* Si(110) with an overlayer of SiO₂, Si atom (bonded to 4 O at 1.58 to 1.74 Å; 2.3 Å from the defect's centre; 3.3 Å into the amorphous SiO2 from the interface) at interstitial H (charge +1; 4.3 Å into the amorphous SiO2 from the interface) in a stack: HSE06 ΔSCF (remark: atoms' shifts narrowly missed their lab check; one small model of the interface; the frozen core made Si's shifts 12% too large in test molecules) core-level Si 2p binding-energy shift (relative to the same atom without the defect) 1.59 eV